At the transition-state theory on optB88-vdW//r2SCAN+rVV10 (no better than guessing on published processes) level, the initial uptake of Mo(CO)6 after the inhibitor trimethylamine (100 Pa; a full layer wherever it stays) on bare Mo(110) versus amorphous Si3N4 with 4.3 NH2 and 4.3 NH per nm² (precursor at 10 Pa) (remark: r2SCAN+rVV10 missed its lab check on sticking probabilities; first steps on ideal surfaces, not a film's selectivity; one patch of a glass that a learned potential made; the slab has a lower form; this approach missed its lab check on selectivity; uptake on Mo(110) is rough) shows a base-10 logarithm of the uptake rate on Mo(110) relative to Si3N4 at 150 °C of 6.4, a base-10 logarithm of the uptake rate on Mo(110) relative to Si3N4 at 250 °C of 4.9 and a base-10 logarithm of the uptake rate on Mo(110) relative to Si3N4 at 350 °C of 3.9.